Computed values

Compound	Symmetry	System	Method	Work function [eV]
monoclinic TaWSe4	#12	two-dimensional (2D) nanosheet, 2 layers thick	r2SCAN+D3(BJ)-ATM	5.49